Task: estimate the r²SCAN+rVV10 result for the reaction H2(g) → H* + H* (dissociative adsorption) at the two atoms of one dimer (bare As and bare As) on pristine GaAs(001) c(4×4)β (the dimer is the middle one of its block, 1.28 nm² cell).
Answer: distance between H and As at the transition state, the shorter of two bonds the reaction forms 1.63 Å, distance between H and As at the transition state, the longer of two bonds the reaction forms 1.77 Å, TS bond length of the H–H bond that is cleaved 1.36 Å and lower bound on the imaginary frequency of the transition state 1221 1/cm